First-principles data

Formula & Case & Theory & Remark & Result \\
\hline
hydroxyl-terminated hexagonal La$_{2}$O$_{3}$(0001) with a surface OH density of 10.0 nm⁻² & O atom (in CHO2; bonded to C, and to La of the surface; accepting an H bond from O) of the adsorbed product of the step OH* + HCOOH → O2CH* + H2O, θ = 0.83 nm⁻² & HSE06 ΔSCF on r2SCAN+rVV10 geometries & its lab check passed, but had no case like this; one of several forms of this termination; the surface is metastable, as it has a lower form; the substrate's O line converged slowly; the product may have lower forms; a little less sure, as it converged slowly & XPS chemical shift of O 1s from the substrate component 3.89 eV \\
bare (0001)-oriented cobalt surface & O atom (bonded to H and C) of intact adsorbed tBuCOOH, θ = 1.19 nm⁻² & RPBE ΔSCF on r2SCAN+rVV10 geometries & not checked against measurements & core-level O 1s binding-energy shift (relative to O bonded to H and C in gaseous tBuCOOH, after adding the adsorbate-free surface's work function) -1.41 eV \\
a-Al$_{2}$O$_{3}$-coated a-InGaZnO$_{4}$ & O atom (bonded to 1 H at 0.97 Å, 1 Zn at 2.04 Å and 2 In at 2.27 to 2.36 Å; bonded to the added H; 7.0 Å into the amorphous InGaZnO4 from the interface) at an O vacancy with added 2 H (charge +4; 6.3 Å into the amorphous InGaZnO4 from the interface) in a stack & PBEsol ΔSCF on HSE06 geometries & atoms' shifts narrowly missed their lab check; one small model of the interface; includes a wider rearrangement of the stack; an unsure alignment; the passivant doesn't stay bonded at the defect & O 1s BE shift vs. the same atom without the defect 1.91 eV; O 1s chemical shift due to initial-state effects, relative to the same atom in the defect-free system 1.29 eV; O 1s ΔBE, final-state part (with defect minus without, same atom) 0.62 eV \\
Si(111) surface with each outermost Si atom capped by one Cl atom & O atom (in O2Ru; bonded to Ru) of reacted RuO4 (split into ClO2Ru (with Cl from the slab, on Si) and 2 × O (on Si)), θ = 0.87 nm⁻² & r2SCAN ΔSCF on r2SCAN+rVV10 geometries & not checked against measurements; other products may be lower; less sure, as electrons probably drifted into a level that the hole pulls down & chemical shift ΔE$_{b}$ of the oxygen 1s binding energy relative to oxygen bonded to ruthenium in RuO$_{4}$ vapour -2.44 eV; final-state component ΔE$_{final}$ of the O 1s shift from O bonded to Ru in RuO$_{4}$ gas -2.67 eV \\